First-principles data

| compound | system | method | remark | ligand uptake energy (negative = exothermic) [eV] |
|---|---|---|---|---|
| fluorinated (111) surface of cubic bixbyite Y2O3, 3.1 F atoms/nm² | reaction Y* + F* + Al(CH3)3(g) → Y(CH3)* + AlF(CH3)2(g) at a top Y atom (originally bonded to 3 O and 3 F), surface area of 1.94 nm² per cell | ωB97M-V//r2SCAN+rVV10 | not checked against measurements | 0.86 |
| (101) surface of α-cristobalite SiO2 with 4.9 F/nm² | reaction Si* + F* + CH4(g) → Si(CH3)* + HF(g) at a top Si atom (originally bonded to 3 O and 1 F), surface area of 1.63 nm² per cell | RPBE//r2SCAN+rVV10 | not checked against measurements | 1.35 |
| CaF2(111) | reaction Ca* + NH3(g) → Ca(NH3)* at a top Ca atom (originally bonded to 7 F), surface area of 1.52 nm² per cell | r2SCAN+rVV10 | not checked against measurements | -0.63 |
| (100) facet of δ-ZnCl2 | reaction Zn* + Cl* + Hacac(g) → Zn(acac)* + HCl(g) at a top Zn atom (originally bonded to 4 Cl), surface area of 1.82 nm² per cell | r2SCAN+rVV10 | not checked against measurements | 0.36 |
| surface-fluorinated α-Al2O3(0001), 10.2 F nm⁻² | reaction Al(hfac)* + F* + Hhfac(g) → Al(hfac)2* + HF(g) at a top Al atom (originally bonded to 3 F and 3 O), with surface reconstruction, 1.37 nm² surface cell | rev-vdW-DF2//r2SCAN+rVV10 | not checked against measurements; a state may be metastable; the starting site has a lower form; the surface has many rebuilt forms, and lower ones may exist | 0.09 |
| amorphous HfO2 film surface carrying 6.7 fluorine atoms per nm² | reaction HfBr* + F* + SiBr4(g) → HfBr2* + SiFBr3(g) at a top Hf atom (originally bonded to 5 F and 1 O), surface area of 1.19 nm² per cell | ωB97M-V//r2SCAN+rVV10 | not checked against measurements; a state may be metastable; one patch of a glass that a learned potential made; the surface is metastable, as it has a lower form | -0.31 |
| non-crystalline AlOF | reaction AlBr* + F* + SiBr4(g) → AlBr2* + SiFBr3(g) at a top Al atom (originally bonded to 4 F and 2 O), with surface reconstruction, 1.39 nm² surface cell | r2SCAN+rVV10 | not checked against measurements; a state may be metastable; one site of one small amorphous model | -0.01 |
| HfF4(100) | reaction HfCl2* + F* + HCl(g) → HfCl3* + HF(g) at a top Hf atom (originally bonded to 6 F), 1.52 nm² cell | ωB97M-V//r2SCAN+rVV10 | not checked against measurements; a state may be metastable | 0.58 |
| wurtzite-type ZnO(10-10), clean surface | reaction Zn(OCH3)* + CH3OH(g) → Zn(OCH3)2* + H* (on O) at a top Zn atom (originally bonded to 3 O), surface area of 1.34 nm² per cell | HSE06-D3(BJ)//r2SCAN+rVV10 | not checked against measurements; a state may be metastable | -1.42 |
| non-crystalline HfF4 | reaction Hf(CH3)3* + F* + CH4(g) → Hf(CH3)4* + HF(g) at a top Hf atom (originally bonded to 6 F), surface area of 1.39 nm² per cell | ωB97M-V//r2SCAN+rVV10 | not checked against measurements; one site of one small amorphous model | 3.14 |
| YF3(010) | reaction Y* + F* + CH4(g) → Y(CH3)* + HF(g) at a top Y atom (originally bonded to 8 F), surface area of 1.66 nm² per cell | r2SCAN+rVV10 | not checked against measurements | 2.97 |
| CoCl2(10-14) | reaction Co(CH3)* + Cl* + CH4(g) → Co(CH3)2* + HCl(g) at a top Co atom (originally bonded to 5 Cl), surface area of 1.49 nm² per cell | r2SCAN+rVV10 | not checked against measurements; another spin state is close in energy; its electronic state is in doubt | 1.99 |
| alpha-AlF3 (01-12), 5-fold coordinated site | reaction Al(acac)2* + F* + Sn(acac)2(g) → Al(acac)3* + SnF(acac)(g) at a top Al atom (originally bonded to 5 F), surface area of 1.92 nm² per cell | r2SCAN+rVV10 | not checked against measurements; a state may be metastable | 1.25 |
| MgCl2(10-14) | reaction Mg(CH3CN)* + CH3CN(g) → Mg(CH3CN)2* at a top Mg atom (originally bonded to 5 Cl), 1.56 nm² cell | RPBE//r2SCAN+rVV10 | not checked against measurements; a state may be metastable | 0.10 |
| GaF3(01-12) (5-fold-coordinated site) | reaction Ga(hfac)* + F* + Hhfac(g) → Ga(hfac)2* + HF(g) at a top Ga atom (originally bonded to 5 F), surface area of 2.01 nm² per cell | RPBE//r2SCAN+rVV10 | not checked against measurements; a state may be metastable | 2.25 |
| fluorine-terminated m-ZrO2(-111) with a F surface density of 18.0 nm⁻² | reaction Zr(OCH3)* + F* + CH3OH(g) → Zr(OCH3)2* + HF(g) at a top Zr atom (originally bonded to already come out onto the surface, 6.4 Å from its site, and has 6 F), with surface reconstruction, 1.33 nm² surface cell | r2SCAN+rVV10 | not checked against measurements; includes a rearrangement of the surface; the surface has many rebuilt forms, and lower ones may exist; the surface is metastable, as it has a lower form | -0.02 |